First-principles data

1. macedonite (lead titanate), substitutional Fe on the Pb site: HSE06 (remark: a charge may not be stable; this method missed its lab check) q_min (lowest stable charge state) -2 e
2. c-boron phosphide, Mn interstitial defect: HSE06 (remark: a lower state may be missing; this method missed its lab check) q_min (lowest stable charge state) -1 e
3. Ge4Se3S (P-1), P interstitial defect, ordered alloy: HSE06 (remark: a lower state may be missing; a further charge may be stable; this method missed its lab check) q_min (lowest stable charge state) -1 e
4. fluorite calcium fluoride, Pd interstitial defect: r²SCAN with HSE06 band edges (remark: a lower state may be missing; a further charge may be stable) q_min (lowest stable charge state) -2 e
5. Zn4SeS3 (P-43m), substitutional C on the S site, ordered alloy: r²SCAN with HSE06 band edges q_min (lowest stable charge state) -2 e
6. AlGaSb2 (P-4m2), C interstitial defect, ordered alloy: HSE06 (remark: a charge may not be stable; a lower state may be missing; this method missed its lab check) q_min (lowest stable charge state) -2 e
7. boron carbide (B4C) (Cm), Ag interstitial defect: HSE06 (remark: a lower state may be missing; the guest may have taken a host atom's site; this method missed its lab check) q_min (lowest stable charge state) -3 e
8. CdMg3Te4 (P-43m), substitutional Na on the Cd site, ordered alloy: HSE06 (remark: a lower state may be missing; a further charge may be stable; not checked against measurements) q_min (lowest stable charge state) -1 e
9. Al3GaP4 (P-43m), substitutional W on the Ga site, ordered alloy: r²SCAN with HSE06 band edges (remark: a further charge may be stable) q_min (lowest stable charge state) -1 e
10. zinc-blende gallium antimonide, substitutional Bi on the Ga site: DD-RSH-CAM q_min (lowest stable charge state) 0.00 e
11. zinc-blende CdTe (F-43m), Ru on Cd's site: HSE06 q_min (lowest stable charge state) -1 e
12. Al8SbAs7 (F-43m), substitutional H on the Sb site, ordered alloy: HSE06 (remark: a charge may not be stable; a further charge may be stable) q_min (lowest stable charge state) -2 e
13. ZrSiO4 (I41/amd), interstitial Ag: HSE06 (remark: a lower state may be missing; the carriers may be the host's own; a further charge may be stable; this method missed its lab check) q_min (lowest stable charge state) -1 e
14. AlInP2 (P-4m2), substitutional W on the In site: HSE06 q_min (lowest stable charge state) -1 e
15. Al3InAs4 (P-43m), substitutional Ba on the In site, ordered alloy: HSE06 (remark: not checked against measurements) q_min (lowest stable charge state) -1 e
16. alpha-Ga2O3 (R-3c), Be on Ga's site: HSE06 (remark: a further charge may be stable; not checked against measurements) q_min (lowest stable charge state) -1 e